isolated S atom on suspended monolayer h-BN with one N monovacancy, the relaxed defect's two sides differ, and one is called the upper | rev-vdW-DF2 on r2SCAN+rVV10 geometries (remark: r2SCAN+rVV10 missed the one such barrier measured; partly strain, at r2SCAN+rVV10's lattice constant) | ΔE from the free atom to the saddle point for through-sheet diffusion: -3.95 eV | energy relative to an adatom on the pristine sheet (at the transition state for passing through): -2.98 eV
isolated Ru atom on defective free-standing ML 1T-PtSe2 (one V_Se, upper Se sublayer) | rev-vdW-DF2 on r2SCAN+rVV10 geometries (remark: the same calculation in r2SCAN+rVV10 missed its lab check; the top is a crossing of two electronic states) | energy at the top of the pass-through barrier, relative to the atom far from the sheet: -2.66 eV | energy at the through-sheet saddle point with respect to an adatom on the defect-free sheet: 0.86 eV
single Mn atom on freestanding 1H-MoTe2 monolayer with one Te vacancy in the top Te layer | RPBE on r2SCAN+rVV10 geometries (remark: the same calculation in r2SCAN+rVV10 missed its lab check; the path didn't fully converge) | energy at the top of the pass-through barrier, relative to the atom far from the sheet: -1.39 eV | energy at the through-sheet saddle point with respect to an adatom on the defect-free sheet: -1.22 eV
single Ni atom on freestanding pristine monolayer HfSe2 in the 1T phase | r2SCAN+rVV10 (remark: this method missed its lab check; may not be converged) | energy at the top of the pass-through barrier, relative to the atom far from the sheet: -2.21 eV | saddle-point energy for Ni permeation through the sheet, relative to bulk Ni: 2.64 eV